formula & symmetry & system & theory & remark & result \\
\hline
V2TiMoO8 & Cmm2, no. 35 & - & DFT (PBEsol) & without LO-TO splitting & highest Γ-point phonon frequency 709 cm⁻¹ \\
Zr$_{2}$PdNiCu$_{2}$Ga$_{2}$ & P$\bar{4}$m2, no. 115 & neutral zirconium-site vacancy (V$_{\mathrm{Zr}}$), supercell of 32 atoms & DFT (PBEsol) & - & N(E) within ~0.4 eV of E$_{F}$ 0.495 states/eV per atom \\
TaNiGa & P31m, no. 157 & substitutional tin on the gallium site (Sn$_{\mathrm{Ga}}$), site fraction 1/9 & hybrid DFT (HSE06) & - & substitutional energy 1.09 eV \\
Sc$_{2}$GeS & R$\bar{3}$m, no. 166 & substitutional nitrogen on the sulfur site (N$_{\mathrm{S}}$), site fraction 1/7 & DFT (r2SCAN) & - & N(E) within ~0.4 eV of E$_{F}$ 0.340 states/eV per atom \\